Computed values

At the r²SCAN level, Ba₃N₄ (space group C2, #5) shows a heat of formation of -0.60 eV atom⁻¹. At the r2SCAN+rVV10 level, LiBiSe2 (space group I41/amd) shows a heat of formation of -0.80 eV atom⁻¹. According to r2SCAN+rVV10, LuCd2Sn (space group P4/mmm) has a heat of formation of -0.40 eV atom⁻¹. At the r2SCAN+rVV10 level, Ni2H3AsO6 (space group Cm) shows a heat of formation of -1.25 eV atom⁻¹. At the r2SCAN+rVV10 level, Th₅Sb₄ (space group P6₃/mcm, #193) shows a heat of formation of -0.98 eV atom⁻¹. At the HSE level, HgLiB₃O₆ (space group C2/m, #12) shows a heat of formation of -2.09 eV atom⁻¹. At the r²SCAN level, post-aragonite SrCO₃ shows a heat of formation of -2.37 eV atom⁻¹. Experiment gives SrCO3 (Pnma) a formation enthalpy of -1220.1 kJ/mol (298 K). At the r2SCAN+rVV10 level, KBr₂Cl (space group P2/m, #10) shows a heat of formation of -1.12 eV atom⁻¹. At the r²SCAN level, Yb4Rh7Ge6 (space group Im-3m) shows a heat of formation of -0.88 eV atom⁻¹. At the r2SCAN+rVV10 level, ClO₂SbF₆ (space group Cmm2, #35) shows a heat of formation of -1.66 eV atom⁻¹. According to r²SCAN, TiPtAl (space group P63/mmc) has a heat of formation of -0.98 eV atom⁻¹. At the r²SCAN level, ZnSr₂P₂ (space group Ibam, #72) shows a heat of formation of -1.12 eV atom⁻¹. At the HSE level, Al₃PS₃ (space group Pmm2, #25) shows a heat of formation of -1.05 eV atom⁻¹. At the r²SCAN level, FeCa₂H₆ (space group Fm3̄m, #225) shows a heat of formation of -0.61 eV atom⁻¹. At the r²SCAN level, ilmenite-type BiNaO₃ shows a heat of formation of -1.28 eV atom⁻¹. At the r²SCAN level, Na2TiO3 (space group C2/c) shows a heat of formation of -2.66 eV atom⁻¹. Experimentally, Na2TiO3 (A) has a formation enthalpy of -1576.1 kJ/mol (298 K).